Computed values

| Compound | Symmetry | Method | Result |
|---|---|---|---|
| NaTc12Br25 | P-1 | r2SCAN+SOC | spin-orbit-induced spin splitting in the valence band 0.00 meV; valence-band linear Rashba/Dresselhaus spin-splitting coefficient 0.00 eV Å; spin splitting Δ<sub>CB</sub> 0.00 meV; coefficient α of the linear-in-k spin splitting in the conduction band 0.00 eV Å |
| Na<sub>2</sub>MnP<sub>5</sub>O<sub>15</sub> | No. 11 | r2SCAN+U | average Bader charge of Na 0.91 e; average Bader charge of Mn 1.97 e; average Bader charge of P 3.88 e; average Bader charge of O -1.55 e |
| Y<sub>2</sub>ScMg | No. 44 | DFT (r2SCAN) | main component V<sub>zz</sub> of the EFG tensor at Sc 3.05 ×10²¹ V/m²; EFG asymmetry parameter η at the Sc site 0.07; absolute value of eQV_zz/h at the scandium nucleus 16.2 MHz; highest Sc NQR frequency 3.47 MHz; main component V<sub>zz</sub> of the EFG tensor at Mg -0.11 ×10²¹ V/m²; EFG asymmetry parameter η at the Mg site 0.48 |
| Rb2NbI4Br2 | C2/m | r2SCAN+rVV10 | Nb-site μ<sub>spin</sub> magnitude (incl. SOC) 0.67 μB |